DFT results

Formula & Space group & System & Functional & Remark & Defect formation energy [eV] \\
\hline
double perovskite IrLuBa$_2$O$_6$ & - & neutral missing O atom, 30-atom cell, from the pure elements & r2SCAN+rVV10 & doubtful: it includes the strain energy of another functional's geometry & 4.23 \\
Sn$_2$CaBa$_3$O$_9$ & P$\bar{3}$m1 & neutral missing Ba atom (site 1 of 2), 30-atom cell, from the pure elements & AM05 & doubtful: it includes the strain energy of another functional's geometry & 9.33 \\